{"compound": "low-density amorphous InGaZnO4 (5.24 g/cm³)", "system": "O atom (bonded to 2 In and 1 Ga; 3.77 Å from the defect) at an O vacancy (charge 0; the missing O was bonded to 1 In, 1 Ga and 1 Zn; nearest metals In at 1.4 Å, Ga at 1.4 Å, Zn at 2.6 Å, Zn at 3.4 Å and Zn at 3.5 Å)", "method": "HSE06 on r2SCAN geometries", "remark": "such values missed their lab check; a learned potential made the glass", "oxygen-17 quadrupolar coupling C_Q [MHz]": 5.74}